Calculated properties

- bare Cu(111), surface Cu atom (bonded to 9 Cu, and to As of the adsorbate; 0.1 Å above the adsorbate-free surface's top heavy atom) beside intact adsorbed AsMe3, coverage 1.14 per nm²: PBEsol ΔSCF on r2SCAN+rVV10 geometries (remark: its lab check passed, but had no case like this) core-level Cu 2p3/2 binding energy (from the Fermi level, calibrated to one measured line) 933.00 eV, core-level Cu 2p3/2 binding-energy shift (relative to the substrate's own line) 0.19 eV